Computed values

La6YCd in Fm-3m by PBEsol with the coupling to phonons -> Sommerfeld coefficient 43.99 mJ/(mol K²)
Sr4BiSbTe in I212121, (010) surface, another cut by r2SCAN+rVV10 -> surface formation energy 0.7 J/m2
ZnS (zinc sulfide) in Pa-3, #205, (210) facet by r2SCAN -> surface formation energy 0.5 J/m2
OsRuMnV in F-43m, #216 by r2SCAN -> maximum on-site magnetic moment 3.49 μ_B, saturation magnetic polarisation Js 0.86 T, abs((N_↑ − N_↓)/(N_↑ + N_↓)) at EF 77 %, FM stabilisation energy against the most favourable competing order 19 meV per magnetic atom
Hf9Mg5N14 in C2/m, #12 by r2SCAN, for the best-conducting or the mean polarisation -> lowest plasmon energy (best-conducting or mean polarization) 1.97 eV
Ti3Si in P6_3/mmc, #194 by r2SCAN -> formation energy -0.5 eV per atom
ordered Be2PdSe2.5S0.5 in P-4m2, #115, (001) facet by r2SCAN (remark: may be polar) -> surface formation energy 0.7 J/m2
Si2C5 in Pna2_1, #33 by r2SCAN (remark: without LO-TO splitting) -> highest Γ-point phonon frequency 1749 cm⁻¹